Computed values

Task: estimate the RPBE on r²SCAN+rVV10 geometries result for a shorted capacitor of polar (Pca21) Hf0.5Zr0.5O2 (111) between Ru(0001) electrodes (6 cation planes thick, ordered alloy, hcp Ru strained to fit the film, abrupt single-domain model, polarization counted from cubic fluorite, with V in place of all the outermost cations and 1/2 O added for each outermost cation at its top interface) (remark: not checked against measurements; sensitive to spin).
Answer: Φ_Bn(P↑) − Φ_Bn(P↓), averaged over both interfaces 0.20 eV

Q: What does HSE give for F on O's site next to a vacancy of Zr in ZrSiO4 [I41/amd] (charge 0, spin 1/2, about C1 symmetry, nucleus: O with 1 Si at 1.63 Å and 2 Zr at 2.13 to 2.29 Å, 2.84 Å from the atom with the most spin) (remark: this charge is never the stable one)?
A: The ¹⁷O principal hyperfine coupling constant (smallest in magnitude) is -0.10 MHz, the intermediate-magnitude principal value of the ¹⁷O hyperfine tensor is -0.22 MHz, the oxygen-17 hyperfine interaction tensor eigenvalue farthest from zero is -11.9 MHz and the core-polarization contribution to the ¹⁷O isotropic hyperfine coupling constant is 2.96 MHz.

Q: What does DD-PBE0 give for Cl on O's site in amorphous In-Ga-Zn oxide (In:Ga:Zn = 1:1:2) (at an O site originally bonded to Zn at 1.94 Å, Zn at 2.00 Å, In at 2.12 Å, Ga at 2.14 Å) (remark: a learned potential made the glass; not checked against measurements; one site in one model; one of its charges may have a lower form; includes a lasting rearrangement of the glass)?
A: The (+1/-1) defect level below the bottom of the conduction band is -0.47 eV.

Task: estimate the HISS + transition-state theory with r²SCAN prefactors result for interstitial H in amorphous InGaZnO4 (mean over sites) (remark: a learned potential made the glass; not checked against measurements; only 18 of 64 sites gave a value; in r2SCAN it would probably ionise first at some sites; a larger cell would probably lower r2SCAN's barrier at most sites).
Answer: base-10 logarithm of the transition-state-theory rate (per second) for metal-bound H to hydroxyl conversion over the lowest barrier, q = -1, 250 °C 0.2

Task: estimate the HSE result for Fe on Hf's site in HfZrO4 [Pc] (net spin 5 μB at charge +1 and 6 μB at charge 0) (remark: the same atoms are lower as another defect; the spin is unsure; such barriers missed their lab check, and real ones can be far lower).
Answer: classical electron-capture energy barrier from the crossing of the configuration-coordinate curves, initial charge +1 2.17 eV

Q: What does binary-encounter-Bethe (BEB) theory on G0W0 levels//ωB97X-D3(BJ) give for gaseous RuBr2(CO)2 (name: dibromodicarbonylruthenium) (remark: not checked against measurements)?
A: The electron-impact total ionization cross section (TICS) at 10 eV is 0.195 Å², the electron-impact total ionization cross section (TICS) at 12 eV is 1.31 Å², the electron-impact total ionization cross section (TICS) at 15 eV is 4.04 Å², the electron-impact total ionization cross section (TICS) at 20 eV is 8.16 Å², the electron-impact total ionization cross section (TICS) at 30 eV is 14.1 Å² and the electron-impact total ionization cross section (TICS) at 50 eV is 18.7 Å².

Q: What does r²SCAN+rVV10 give for a surface O atom (bonded to 2 Hf, and to Al of the adsorbate; 0.7 Å below the adsorbate-free surface's top heavy atom) beside the adsorbed product of the step O-H* + O-AlMe(OiPr)* → (O)2Al(OiPr)* + CH4 (earlier: AlMe2(OiPr) monomer binds at O-H and loses Me as CH4) on HfO2(-111) (monoclinic, hydroxylated, 2.3 terminal OH nm⁻² + 2.3 bridging OH nm⁻²) (adsorbate coverage of 0.76 per nm²) (remark: the product may have lower forms)?
A: The distance from O to its nearest bonded Hf neighbour is 2.02 Å, the distance from O to its farthest bonded Hf neighbor is 2.23 Å and the O(surface)-Al(adsorbate) bond distance is 1.75 Å.

Task: estimate the r²SCAN with HSE06 band edges + a hydrogenic model with r²SCAN's band mass result for Li(i) in zinc blende ZnS [No. 216] (growth conditions chosen to minimise the dopant's formation energy, Li chemical potential -1.28 eV referenced to the element) (remark: a lower state may be missing; not checked against measurements).
Answer: formation energy at the VBM for charge state 0 2.14 eV

Task: estimate the B3LYP-D4/C-PCM with no outer waters result for the aqueous species WO2(C2HO4)(C2O4)(OH)²⁻ (distorted octahedral, singlet, ligand bound by 3 carboxyl O, protonated at carboxyl O; ligand, in any protonation state: oxalate).
Answer: bond distance d(O–H) for the H with the most positive atomic charge 0.982 Å, zero-point energy 220.7 kJ mol⁻¹ and CN_W 6

Task: estimate the r²SCAN molecular dynamics result for the recoil ejection of Mg from the surface of hydroxylated MgO(111), with 13.1 bridging OH per nm² (Mg atom 2.02 Å below the topmost atom, with 6 Mg-O bonds to the surface, recoil along the outward surface normal, 0.91 nm² cell, 0 K) (remark: not checked against measurements; it probably comes clear as an ion, and the cost of making it neutral is counted; it probably has to squeeze past another atom; from the kinematics of one elastic head-on hit from behind, so not a sputtering threshold).
Answer: binary-collision lower limit on the He ion energy needed for the threshold recoil 44.3 eV, binary-collision lower limit on the Ne ion energy needed for the threshold recoil 21.7 eV, binary-collision lower limit on the Ar ion energy needed for the threshold recoil 22.9 eV, binary-collision lower limit on the Kr ion energy needed for the threshold recoil 30.9 eV, binary-collision lower limit on the Xe ion energy needed for the threshold recoil 40.8 eV and threshold electron energy for knock-on ejection 199 keV

Q: What does r²SCAN with semicore states give for a Zn atom (bonded to 4 O at 1.90 to 2.00 Å) in non-crystalline In-Zn oxide of metal composition In:Zn = 2:1 (defect-free, melt-quenched sample 3) (remark: such values missed their lab check; a learned potential made the glass)?
A: The nuclear quadrupole coupling constant C_Q of ⁶⁷Zn is 21.4 MHz.

Task: estimate the r²SCAN + harmonic transition-state theory result for O-vacancy defect near the interface between HfSiO4 and Si(001) (0.4 Å into the amorphous HfSiO4 from interface 1, the upper (001) face of Si against HfSiO4, total charge +2, reaction: H in the O vacancy + H on a nearby anion → the vacancy + H2) (remark: one path at one site in one model; only H's modes are counted; no tunnelling; not checked against measurements).
Answer: KIE (k_H/k_D) of the reverse reaction at 125 °C 2.1 and KIE (k_H/k_D) of the reverse reaction at 400 °C 2.0

Task: estimate the GGA-PBEsol result for ZrN [Fm-3m] (in shear on (110) along [1-10], other stresses relaxed) (remark: past the first instability in r2SCAN).
Answer: Cauchy shear stress at 14% shear strain 26.6 GPa, Cauchy shear stress at 17.5% shear strain 27.9 GPa, Cauchy shear stress at 21% shear strain 27.7 GPa and Cauchy shear stress at 24.5% shear strain 26.5 GPa

Q: What does r²SCAN+rVV10//rev-vdW-DF2 give for NbI5 adsorbed on Si-terminated NbSi2(10-12) precovered with 7.8 Cl per nm² (1.53 nm² cell) (remark: the same calculation in rev-vdW-DF2 missed its lab check on clean surfaces; the surface itself rearranges; the layer rearranges into a lower form than its reference; an adsorbed state may be short-lived; it may split as it lands; the layer has a lower arrangement that the search missed; it binds differently on the clean surface)?
A: The change in adsorbate binding energy from the clean surface (positive = weakened, negative = strengthened) is 2.96 eV.

Q: What does r²SCAN on HSE06 geometries give for the S(O)–As(Si) pair in α-quartz silica [No. 154] (charge 0, spin 1/2, about C1 symmetry, nucleus: As with 3 O at 1.75 to 1.79 Å and 1 S at 2.34 Å, part of the defect, 2.34 Å from the atom with the most spin)?
A: The ⁷⁵As nuclear quadrupole coupling constant is -104 MHz and the Voronoi spin population of the atom is 0.274 electrons.

Q: What does r²SCAN with half a core hole give for an O atom (neighbours Zn at 2.02 Å (which has 4 O), Zn at 2.03 Å (4 O), Zn at 2.11 Å (4 O), In at 2.23 Å (5 O)) in amorphous In-Zn oxide (In:Zn = 1:5) (defect-free, quenched sample 3, 1 eV broadening, energy scale calibrated to ZnO's measured peak) (remark: not checked against measurements; a learned potential made the glass)?
A: The peak absorption cross section at the oxygen K edge (1st peak out of 3) is 1.05 Mb, the O K-edge XAS intensity at the top of peak 2 of 3 (as a cross section) is 0.93 Mb and the O K-edge XANES intensity at the top of peak 3 of 3 (as a cross section) is 0.46 Mb.

Task: estimate the TASK result for near-interface N_O plus F in an a-HfO2/a-In2O3 stack (a-In2O3 side of interface 1, d = 0.6 Å) (remark: one site in one model; the glass itself may hold the carrier; the defect moves or rebonds away from this site; an unsure charge correction; its depth differs with its charge; the same calculation in HSE06 missed its lab check).
Answer: ε(+4/-2) − E_VBM, a-In2O3 1.56 eV

Task: estimate the r²SCAN result for RuSi (ruthenium monosilicide) [No. 221] (under (110)[1-10] shear, all other stress components relaxed) (remark: not checked against measurements; approximate; only a few wavevectors were tested).
Answer: soft-phonon-limited theoretical strength (true stress) 19.9 GPa and shear strain (engineering) at the first loss of stability 12.0 %

Task: estimate the one-shot HSE06 on r²SCAN+rVV10 orbitals and geometries result for a T-phase (P42/nmc) ZrO2 (110) film with 2 layers of metal ions and vacuum on both sides (indexed to lattice parameters 3.6, 3.6 and 5.2 Å, clean slab with relaxed in-plane lattice vectors, areas of the bulk-truncated slab) (remark: not checked against measurements; the film left that phase as it relaxed, and what it became depends on the search).
Answer: slab energy in excess of the bulk crystal divided by the total area of both surfaces 0.565 J m⁻² and relative energy ΔE referenced to monoclinic P21/c bulk 563.5 meV per cation

Q: What does HSE give for Au(Si) in zinc blende Si0.5Ge0.5 (atomically ordered alloy, net magnetization 1 μB/cell (q = 0), 0 μB/cell (q = -1)) (remark: the spin is unsure; from an extrapolated curve; such barriers missed their lab check, and real ones can be far lower)?
A: The classical hole capture barrier at charge -1 from the configuration coordinate diagram is 0.43 eV.

Q: What does a mean-field microkinetic model on rev-vdW-DF2 (worse than guessing on published processes) give for Ni deposition on the (111) face of Ni via thermal ALD half-cycles of Ni(acac)2 and Zn(C2H5)2 (doses: 10 Pa for 2 s then 100 Pa for 10 s, with 5 s purges, acac: acetylacetonate) (remark: this model missed its lab check; may miss an oxide, with no Hubbard U; the model has no sink for the precursor's carbon, so any that stays limits growth; no growth of Ni, with solid C favoured; that may be false, as this functional puts deposition too far uphill)?
A: The net GPC (Ni, 200 °C) is 0.00 atoms/nm², the net GPC (Ni, 300 °C) is 0.00 atoms/nm² and the net GPC (Ni, 400 °C) is 0.00 atoms/nm².

Task: estimate the r²SCAN + Landauer transport result for Ru at the Σ11 (332)[1-10] symmetric tilt grain boundary in fcc Cu (substituted for Cu, areal solute concentration 3.34 atoms/nm²) (remark: this method missed its lab check on pure metals' clean boundaries; may not be converged).
Answer: Δγ_GB (specific resistance change from the clean GB) 0.217 fΩ m², ASR (area-specific resistance) 0.400 fΩ m², 1 − T̄ (T̄ = mean electron transmission probability) 31.0 % and ballistic Landauer conductance per unit area 0.7751 ×10¹⁵ S/m²

Q: What does r²SCAN give for Si(i) in MoSi2 (molybdenum disilicide) [No. 139] (in an interstitial hole (non-split), lowest formation energy among the sites found)?
A: The relaxation volume V_rel calculated with a supercell of 300 lattice sites is 18.8 Å3.

Q: What does r²SCAN+rVV10 give for a loss peak (mostly the antisymmetric stretch of H bonded to Mo and Si) in the infrared difference spectrum (after less before, reacting groups only, field normal to the surface, 20 cm-1 line width) of the step SiH2* → SiH* + H* (earlier: SiH4 dissociates at its bond to H, then the fragment gives H to the face) on Mo(110) (clean) (simulation cell of 1.1 nm²) (remark: such values missed their lab check in r2SCAN+rVV10; the product may have lower forms)?
A: The ω_harm is 1046 cm⁻¹.

Task: estimate the ωB97M-V/C-PCM//B3LYP-D4 with no outer waters and a literature proton hydration energy result for the aqueous deprotonation reaction [Au(C2H9N2)(OH)]⁺ → [Au(C2H8N2)(OH)] + H⁺ (ligand, in any protonation state: ethylenediamine) (remark: the same calculation in ωB97M-V/SMD missed its lab check).
Answer: −log₁₀ K_a (T = 25 °C) 3.4

Task: estimate the RPBE on rescaled rev-vdW-DF2 geometries result for carbon diffusion from below toward the Ru(10-11) surface (1.5 C atoms/nm², from the most stable subsurface site within 2.15 Å of the surface to the most stable surface site) (remark: the same calculation in rev-vdW-DF2 missed its lab check).
Answer: overall electronic energy barrier (w/o ZPVE) 0.01 eV

Task: estimate the r²SCAN result for an O atom (bonded to 1 In and 2 Ga; 3.75 Å from the defect) at interstitial H (charge -1; as H on metal; nearest metals Ga at 1.7 Å, Ga at 1.9 Å, In at 3.3 Å, Ga at 3.4 Å and Ga at 3.4 Å) in non-crystalline In-Ga oxide of metal composition In:Ga = 1:2 (remark: not checked against measurements; a learned potential made the glass; usually not the lowest form at this charge; without the cell's charged background, about 0.2 eV higher per unit of positive charge; with the core hole its sign may differ).
Answer: initial-state ΔBE(O 1s) vs. the O mean in the defect-free film -0.60 eV and ΔE_B(O 1s, initial state) with respect to the same site in the defect-free cell -0.46 eV

Q: What does GGA-PBEsol give for P42/nmc-phase HfO2 whose cation sites are 6.25% Y and whose O sites are 1.56% vacant, the vacancies compensating the dopant (+1% biaxial strain relative to the polar phase's (001) plane, lowest-energy orientation for this phase, one Hf30Y2O63 SQS cell) (remark: the same calculation in r2SCAN+rVV10 missed its lab check; the tetragonal cell is distorted, and is tetragonal only on average)?
A: The energy above the polar Pca2_1 film is 31.2 meV per formula unit.

Task: estimate the rev-vdW-DF2//r²SCAN+rVV10 result for the reaction CaH* + F* + SiH4(g) → CaH2* + SiH3F(g) at a top Ca atom (originally bonded to 7 F) on CaF2(111) slab (cell area 1.52 nm²) (remark: not checked against measurements).
Answer: reaction energy of the ligand's uptake 1.36 eV

Task: estimate the GGA-PBEsol result for a single In adatom at a close-packed step of Pt(100) (remark: the same calculation in r2SCAN+rVV10 missed its lab check on metal adatoms).
Answer: adatom adsorption energy at the lower step edge, referenced to the isolated atom (negative if bound) -4.830 eV

Task: estimate the LAK on r²SCAN geometries result for an O atom (neighbours Ga at 1.81 Å (which has 4 O), Ga at 1.85 Å (3 O), Zn at 1.99 Å (4 O); 3.6 Å from the defect) at an O vacancy holding one H (charge 0; as H on metal; the missing O was bonded to 2 Ga and 1 Zn; nearest metals Ga at 1.7 Å, Ga at 1.9 Å, Zn at 2.0 Å, Zn at 3.1 Å and Ga at 3.3 Å) in non-crystalline Ga-Zn oxide of metal composition Ga:Zn = 2:1 (remark: not checked against measurements; a learned potential made the glass; it may ionize in a larger cell; this form is never the stable one in HSE06).
Answer: ¹⁷O isotropic hyperfine coupling constant -103 MHz, principal ¹⁷O hyperfine coupling constant of smallest magnitude -95.0 MHz, intermediate-magnitude principal value of the ¹⁷O hyperfine tensor -95.0 MHz and ¹⁷O HFC tensor principal value of greatest magnitude -119 MHz

Task: estimate the HISS result for the C(i)–Pt(Si) pair in silicon-I (total spin moment of 1 μB in the +1 charge state and 0 μB in the 0 charge state, with a metastable structure in the 0 charge state) (remark: the same atoms are lower as another defect; a lower electronic state was found; such barriers missed their lab check, and real ones can be far lower).
Answer: Marcus barrier for electron capture in charge state +1 0.97 eV, classical hole capture barrier at charge 0 from the configuration coordinate diagram 0.60 eV and nonradiative hole capture barrier in the Marcus approximation, charge state 0 before capture 0.56 eV